Formula	Case	Theory	Remark	Result
amorphous In2O3	In atom (with a share of the trapped electrons; neighbours O at 2.11, 2.24, 2.36 and 2.37 Å; nearest metal In at 2.82 Å; 2.71 Å from the defect) at interstitial H (charge -1; as a hydroxyl; nearest metals In at 2.5 Å, In at 2.6 Å, In at 2.7 Å, In at 2.8 Å and In at 2.9 Å)	DFT-r2SCAN	not checked against measurements; a learned potential made the glass; it may ionize in a larger cell; metals trap two of the electrons, and in HSE06 such forms are almost never as stable as charge +1; includes a lasting rearrangement of the glass; without the cell's charged background, about 0.2 eV higher per unit of positive charge; with the core hole its sign may differ	initial-state In 1s binding-energy shift (relative to its element's mean in the defect-free film) 0.73 eV; initial-state In 1s binding-energy shift (relative to the same atom without the defect) 0.55 eV
gaseous AlMe(SiH3)	name: methyl(silyl)aluminium	binary-encounter-Bethe (BEB) theory on G0W0 levels//ωB97X-D3(BJ)	not checked against measurements	total electron-impact ionization cross section at 50 eV 12.1 Å²; total electron-impact ionization cross section at 70 eV 12.0 Å²; total electron-impact ionization cross section at 100 eV 11.0 Å²; total electron-impact ionization cross section at 200 eV 8.00 Å²; total electron-impact ionization cross section at 500 eV 4.40 Å²; total electron-impact ionization cross section at 1000 eV 2.59 Å²
gaseous GeHMeCl2	name: dichloro(methyl)germane	G0W0@ωB97X-D3(BJ)//ωB97X-D3(BJ)	-	binding energy of occupied level 7 (counted from the highest, with levels of like energy grouped) 18.1 eV
monoclinic hafnium oxide	(Sn_Hf + Nb_Hf) complex, charge -2, spin 1/2, about C1 symmetry, nucleus: O with 1 Hf at 2.01 Å, 1 Nb at 2.02 Å and 1 Sn at 2.25 Å, 2.02 Å from the atom with the most spin	r2SCAN on HSE06 geometries	-	quadrupole coupling eQVzz/h of ¹⁷O 1.82 MHz; net spin on the atom (in its Voronoi cell) 0.040 electrons